Ge3C (No. 156), (11-20) surface plane, 7.3 Å slab by DFT (LDA) (remark: doubtful: it includes the strain energy of another functional's geometry) -> surface energy 0.65 J/m²
Al2O3 (R-3), (11-20) surface, 9.6 Å film by DFT (PBEsol) -> surface energy 1.87 J/m² [experiment: Al2O3 (phase not stated): mean surface energy = 0.905 J/m² (face)]
TiMo (No. 65), (010) surface plane, 11.7 Å slab by EAM (force field) -> surface energy 1.76 J/m²
MoB2 (P63/mmc), (10-10) surface, 10.1 Å film by DFT (LDA) (remark: doubtful: it includes the strain energy of another functional's geometry) -> surface energy 3.22 J/m²
FeB-type LaSi, (010) surface plane, 5.9 Å slab by DFT (PBEsol) -> surface energy 1.07 J/m²
La2Ni2In (P4/mbm), (100) surface, 15.0 Å film by DFT (r2SCAN) -> surface energy 1.11 J/m²
rutile VO2 (No. 136), (100) surface plane, 4.5 Å slab by DFT (PBE) (remark: doubtful: it includes the strain energy of another functional's geometry) -> surface energy 0.73 J/m²
ordered Ga0.5Al0.5P (No. 156), (11-20) surface plane, 5.8 Å slab by DFT (PBEsol) (remark: doubtful: it includes the strain energy of another functional's geometry) -> surface energy 0.93 J/m²
rock-salt ScBi (No. 225), (001) surface plane, 14.9 Å slab by DFT (PBE) (remark: doubtful: it includes the strain energy of another functional's geometry) -> surface energy 0.43 J/m²
B2 HfCo, (110) surface plane, 11.1 Å slab by DFT (PBEsol) -> surface energy 1.83 J/m²
InSn (No. 123), (110) surface plane, 4.7 Å slab by DFT (PBE) -> surface energy 0.43 J/m²
CuSe2 (Pnnm), (010) surface, 9.2 Å film by DFT (PBEsol) -> surface energy 0.26 J/m²
BGaAlP3 (No. 44), (010) surface plane, 7.2 Å slab by DFT (PBEsol) -> surface energy 0.96 J/m²
CuBiOTe (P4/nmm), (100) surface, 6.0 Å film by DFT (PBE) -> surface energy 0.35 J/m²
Fe2S3 (R-3c), (0001) surface, 6.9 Å film by DFT (PBE) (remark: doubtful) -> surface energy 1.20 J/m²
ZrSiC2 (P3m1), (11-20) surface, 6.6 Å film by MACE-MPA-0 (machine-learned potential) (remark: doubtful: the cells may differ in a second way, such as a distortion that only some of them made, so their differences needn't come from the stated change) -> surface energy 1.04 J/m²